First-principles data

In experiments on AgCd2GaS4 (Pmn21), the density is 4.7557 g/cm³ (orthorhombic, X-ray density). Within r2SCAN+rVV10, AgCd2GaS4 in Pmn21 is found to have a mass per unit volume of 4.76 g/cm^3, an E<sub>hull</sub> (compound itself excluded from the hull) of 0 meV/atom and a cohesion energy of 3.34 eV/atom. Sc2GeTe4 in C2/m was studied in DFT-r2SCAN, where its mass per unit volume equals 5.33 g/cm^3, its E<sub>hull</sub> (compound itself excluded from the hull) equals 49 meV/atom and its cohesion energy equals 4.00 eV/atom. Within DFT-r2SCAN, Ga2Zr5N3 in R-3m is found to have a mass per unit volume of 6.94 g/cm^3, an E<sub>hull</sub> (compound itself excluded from the hull) of 66 meV/atom, a cohesion energy of 6.25 eV/atom and an electronic DOS g(E<sub>F</sub>) of 0.33 per eV per atom. In experiments on La (P63/mmc), the cohesive energy is 431 kJ/mol (atomisation enthalpy). In experiments on La (fcc, Fm-3m), the density is 6.166 g/cm³. fcc La in Fm-3m (no spin) was studied in DFT-r2SCAN, where its mass per unit volume equals 6.25 g/cm^3, its cohesion energy equals 3.92 eV/atom and its electronic DOS g(E<sub>F</sub>) equals 1.967 per eV per atom. Mg<sub>3</sub>(BO<sub>3</sub>)(OH)<sub>2</sub>F in Pm, No. 6 was studied in DFT-r2SCAN, where its mass per unit volume equals 2.84 g/cm^3, its E<sub>hull</sub> (compound itself excluded from the hull) equals -2 meV/atom and its cohesion energy equals 5.18 eV/atom. AlGeS in R-3m, No. 166 was studied in DFT-r2SCAN, where its mass per unit volume equals 3.20 g/cm^3, its E<sub>hull</sub> (compound itself excluded from the hull) equals 61 meV/atom and its cohesion energy equals 4.14 eV/atom. Within DFT-r2SCAN, Ge<sub>2</sub>Te<sub>3</sub> in C2, No. 5 is found to have a mass per unit volume of 4.88 g/cm^3, an E<sub>hull</sub> (compound itself excluded from the hull) of 4 meV/atom and a cohesion energy of 2.97 eV/atom. Zn<sub>2</sub>TeSe in R3m, No. 160 was studied in r2SCAN+rVV10, where its mass per unit volume equals 5.55 g/cm^3, its E<sub>hull</sub> (compound itself excluded from the hull) equals 31 meV/atom and its cohesion energy equals 2.79 eV/atom. Ba<sub>2</sub>CoO<sub>4</sub> in Pnma, No. 62 was studied in r2SCAN+U, where its mass per unit volume equals 5.61 g/cm^3 and its E<sub>hull</sub> (compound itself excluded from the hull) equals -18 meV/atom. Within DFT-r2SCAN, Sc5Co in C2/m is found to have a mass per unit volume of 3.59 g/cm^3, an E<sub>hull</sub> (compound itself excluded from the hull) of 36 meV/atom, a cohesion energy of 4.21 eV/atom and an electronic DOS g(E<sub>F</sub>) of 0.77 per eV per atom. Sc<sub>4</sub>AsS<sub>3</sub> in I4/mmm, No. 139 was studied in DFT-r2SCAN, where its mass per unit volume equals 3.95 g/cm^3, its E<sub>hull</sub> (compound itself excluded from the hull) equals 9 meV/atom, its cohesion energy equals 5.47 eV/atom and its electronic DOS g(E<sub>F</sub>) equals 0.45 per eV per atom. Ag<sub>2</sub>CuSbS<sub>4</sub> in I-4, No. 82 was studied in DFT-r2SCAN, where its mass per unit volume equals 4.90 g/cm^3, its E<sub>hull</sub> (compound itself excluded from the hull) equals 12 meV/atom and its cohesion energy equals 3.22 eV/atom. perovskite TbRhO<sub>3</sub> was studied in r2SCAN+U, where its mass per unit volume equals 8.97 g/cm^3 and its E<sub>hull</sub> (compound itself excluded from the hull) equals -57 meV/atom. As measured, BaAl2O4 (P63) has a density of 3.99 g/cm³. BaAl2O4 in P6322 was studied in DFT-r2SCAN, where its mass per unit volume equals 4.06 g/cm^3, its E<sub>hull</sub> (compound itself excluded from the hull) equals -20 meV/atom and its cohesion energy equals 6.26 eV/atom. Zr<sub>2</sub>AlSi in Amm2, No. 38 was studied in DFT-r2SCAN, where its mass per unit volume equals 5.25 g/cm^3, its E<sub>hull</sub> (compound itself excluded from the hull) equals 24 meV/atom, its cohesion energy equals 5.69 eV/atom and its electronic DOS g(E<sub>F</sub>) equals 0.48 per eV per atom. Measurements on MoB (Cmcm) find a density of 8.5 g/cm³ (β, orthorhombic). Within DFT-r2SCAN, orthorhombic MoB is found to have a mass per unit volume of 8.61 g/cm^3, an E<sub>hull</sub> (compound itself excluded from the hull) of 12 meV/atom, a cohesion energy of 6.42 eV/atom and an electronic DOS g(E<sub>F</sub>) of 0.43 per eV per atom. MgHgZn<sub>2</sub>Se<sub>4</sub> in I-42m, No. 121 was studied in DFT-r2SCAN, where its mass per unit volume equals 5.55 g/cm^3, its E<sub>hull</sub> (compound itself excluded from the hull) equals 20 meV/atom and its cohesion energy equals 2.74 eV/atom. SiTe in Fm-3m was studied in r2SCAN+rVV10, where its mass per unit volume equals 5.42 g/cm^3, its cohesion energy equals 3.41 eV/atom and its electronic DOS g(E<sub>F</sub>) equals 0.207 per eV per atom. Within r2SCAN+rVV10, InAsTe<sub>3</sub> in R3m, No. 160 is found to have a mass per unit volume of 6.40 g/cm^3, an E<sub>hull</sub> (compound itself excluded from the hull) of 41 meV/atom and a cohesion energy of 2.82 eV/atom. Within vdW-DF-cx, AgTe3 in Im-3m is found to have a mass per unit volume of 7.35 g/cm^3, an E<sub>hull</sub> (compound itself excluded from the hull) of 9 meV/atom and an electronic DOS g(E<sub>F</sub>) of 0.64 per eV per atom. Within DFT-r2SCAN, Ni<sub>2</sub>O(PO<sub>4</sub>) in Pnma, No. 62 is found to have a mass per unit volume of 4.65 g/cm^3, an E<sub>hull</sub> (compound itself excluded from the hull) of 16 meV/atom, a cohesion energy of 5.06 eV/atom and an electronic DOS g(E<sub>F</sub>) of 0.08 per eV per atom. Within r2SCAN+U, MgVO<sub>3</sub> in Pnma, No. 62 is found to have a mass per unit volume of 4.30 g/cm^3 and an E<sub>hull</sub> (compound itself excluded from the hull) of 79 meV/atom. Within DFT-PBEsol, La16Al13 in P-62m is found to have a mass per unit volume of 5.49 g/cm^3, an E<sub>hull</sub> (compound itself excluded from the hull) of 16 meV/atom and an electronic DOS g(E<sub>F</sub>) of 0.73 per eV per atom. Within DFT-r2SCAN, Ag<sub>2</sub>GeTeS<sub>2</sub> in Cmc2<sub>1</sub>, No. 36 is found to have a mass per unit volume of 5.26 g/cm^3, an E<sub>hull</sub> (compound itself excluded from the hull) of 35 meV/atom and a cohesion energy of 3.18 eV/atom. Within DFT-r2SCAN, La11V12O36 in P1 is found to have a mass per unit volume of 6.37 g/cm^3, an E<sub>hull</sub> (compound itself excluded from the hull) of 7 meV/atom and a cohesion energy of 6.67 eV/atom. Within DFT-r2SCAN, tetragonal LaVO<sub>4</sub> is found to have a mass per unit volume of 4.62 g/cm^3, an E<sub>hull</sub> (compound itself excluded from the hull) of -172 meV/atom and a cohesion energy of 6.61 eV/atom. Sb<sub>8</sub>Se<sub>3</sub> in R-3m, No. 166 was studied in r2SCAN+rVV10, where its mass per unit volume equals 6.24 g/cm^3, its E<sub>hull</sub> (compound itself excluded from the hull) equals 18 meV/atom, its cohesion energy equals 2.86 eV/atom and its electronic DOS g(E<sub>F</sub>) equals 0.06 per eV per atom. Within DFT-r2SCAN, Y3RhGe2 in Pnma is found to have a mass per unit volume of 6.18 g/cm^3, an E<sub>hull</sub> (compound itself excluded from the hull) of 11 meV/atom, a cohesion energy of 5.25 eV/atom and an electronic DOS g(E<sub>F</sub>) of 0.39 per eV per atom. Within DFT-r2SCAN, Li2NiGe2 in Pbam (no spin) is found to have a mass per unit volume of 4.72 g/cm^3, a cohesion energy of 3.38 eV/atom and an electronic DOS g(E<sub>F</sub>) of 0.438 per eV per atom. NbNiB<sub>2</sub> in Pnma, No. 62 was studied in DFT-r2SCAN, where its mass per unit volume equals 7.52 g/cm^3, its E<sub>hull</sub> (compound itself excluded from the hull) equals -34 meV/atom, its cohesion energy equals 6.52 eV/atom and its electronic DOS g(E<sub>F</sub>) equals 0.23 per eV per atom. Within DFT-r2SCAN, ZrNbGa in I4/mmm, No. 139 is found to have a mass per unit volume of 7.44 g/cm^3, an E<sub>hull</sub> (compound itself excluded from the hull) of -2 meV/atom, a cohesion energy of 5.50 eV/atom and an electronic DOS g(E<sub>F</sub>) of 0.86 per eV per atom. Pd<sub>5</sub>TlSe in P4/mmm, No. 123 was studied in DFT-r2SCAN, where its mass per unit volume equals 11.38 g/cm^3, its E<sub>hull</sub> (compound itself excluded from the hull) equals 3 meV/atom and its electronic DOS g(E<sub>F</sub>) equals 0.45 per eV per atom.